Calculated properties

Al on Hf's site next to W on Hf's site in monoclinic HfO2 (space group P21/c) (charge -2, spin 3/2, about C1 symmetry, nucleus: Hf with 7 O at 2.03 to 2.27 Å, 3.12 Å from the atom with the most spin) was studied in DD-PBE0 on HSE06 geometries (remark: hardly checked against measurements for such a metal; the isotropic part lacks core polarization), where its isotropic hyperfine coupling constant of ¹⁷⁷Hf equals 6.78 MHz and its ¹⁷⁷Hf dipolar HFC A_dip (A∥ = A_iso + 2A_dip) equals 0.16 MHz.